{"formula": "BiS2", "sg": "C2/m", "xc": "HSE06", "calculated min. direct gap [eV]": 1.91}
{"formula": "indium telluride (In₂Te)", "sg": "P3̄m1", "xc": "r2SCAN+rVV10", "G [GPa]": 18, "E-modulus [GPa]": 45}
{"formula": "Hf₄CO", "sg": "P2₁/c", "xc": "r2SCAN, intrinsic part, bands filled at 300 K", "r2SCAN spin Hall conductivity with spin polarization parallel to the spin current [ħ/e S/cm]": 189, "intrinsic spin Hall conductivity calculated with r²SCAN [ħ/e S/cm]": -222}
{"formula": "gallium aluminum phosphide (Ga₂AlP₃)", "sg": "I4̄m2", "case": "(001)-oriented surface", "xc": "r2SCAN", "surface energy per unit area [J/m^2]": 1.23}
{"formula": "Ta3Ni7", "sg": "C2/m", "case": "(311) surface, no spin", "xc": "r2SCAN+rVV10", "surface energy per unit area [J/m^2]": 3.06}
{"formula": "intermetallic SrGaSn", "sg": "P6₃/mmc", "case": "(101̄2)-oriented surface", "xc": "r2SCAN+rVV10", "surface energy per unit area [J/m^2]": 0.92}
{"formula": "intermetallic Ni₂GaAl₂", "sg": "P3̄m1", "case": "(011̄1)-oriented surface, no spin", "xc": "r2SCAN", "work function φ [eV]": 4.42}
{"formula": "potassium copper antimonide (KCu₄Sb₂)", "sg": "R3̄m", "xc": "r2SCAN+rVV10, with independent particles", "film extinction coefficient at 248 nm": 1.97, "optical constant n of the film at a wavelength of 248 nm": 1.67}
{"formula": "intermetallic Y₄PtAg₃", "sg": "P4/mmm", "xc": "r2SCAN", "calculated VBM–CBM gap [eV]": 0.00}
{"formula": "scandium indium telluride (ScInTe₃)", "sg": "Cmc2₁", "xc": "G0W0@r2SCAN", "G₀W₀ onset energy for fast impact ionization by hot electrons [eV]": 4.25, "calculated G₀W₀ QP energy gap taken as input to the ionization rates [eV]": 1.48, "onset of fast hole impact ionization (II) in one-shot GW [eV]": 3.9, "G0W0 electron lifetime at 15 eV above the CBM [fs]": 0.47}
{"formula": "lithium copper nitride (Li₇Cu₂N₃)", "sg": "R3̄m", "xc": "an independent-particle absorption spectrum (r2SCAN+rVV10, shifted to HSE06's gap)", "calculated blueshift of the optical absorption onset from the electronic band gap [eV]": 0.68, "Δn at 589 nm": 1.076, "index of refraction at 589 nm": 2.94}
{"formula": "cadmium cyanamide", "sg": "R3̄m", "xc": "optB86b-vdW", "formation enthalpy [eV atom⁻¹]": 0.02}
{"formula": "strontium lead oxide (SrPbO₂)", "sg": "P2₁/m", "xc": "HSE06", "calculated VBM–CBM gap [eV]": 3.21}
{"formula": "brookite TiO2", "sg": "Pbca", "xc": "r2SCANh", "magnetic moment [μB/atom]": 0.00}
{"formula": "gallium(II) sulfide", "sg": "R3m", "xc": "MPB, on r2SCAN with the gap of HSE06", "min. wavelength for anomalous dispersion (negative β2) in a waveguide [nm]": 633}
{"formula": "intermetallic CoRu", "sg": "Pmma", "case": "double counting: fixed, bands: pbesol, kelvin: 600", "xc": "PBEsol+DMFT at 600 K with a fixed double counting, paramagnetic, with an assumed rate for phonons", "remark": "with mostly assumed scattering", "DMFT resistivity in the paramagnetic state at 600 K [μΩ cm]": 25, "paramagnetic DMFT Seebeck coefficient at 600 K [uV/K]": 8}